{"formula": "O6Sn2Ti", "sg": "No. 136", "xc": "r²SCAN+rVV10", "magnetization M [μ_B/atom]": 0.0}
{"formula": "Ag2MgSnTe4", "sg": "No. 82", "xc": "r²SCAN+rVV10", "magnetization M [μ_B/atom]": 0.0}
{"formula": "Ti3Mn", "sg": "Immm", "xc": "DFT-r2SCAN", "magnetization M [μ_B/atom]": 0.0}
{"formula": "Rh3ZnAl2", "sg": "P4/mmm", "xc": "DFT-r2SCAN", "magnetization M [μ_B/atom]": 0.0}